DFT results

A sheet of ordered AsSbSe$_{0.5}$Te$_{2.5}$ in Pm, #6 (2 monolayers) was studied in PBE+D3(BJ), where its mean nearest-neighbour (NN) spacing equals 2.849 Å, its height difference Δz between the highest and lowest atoms equals 16.91 Å and its mean layer spacing equals 9.728 Å.

A sheet of ε-InSe (3 monolayers) was studied in PBE+D3(BJ), where its mean nearest-neighbour (NN) spacing equals 2.662 Å, its height difference Δz between the highest and lowest atoms equals 21.98 Å and its mean layer spacing equals 8.302 Å.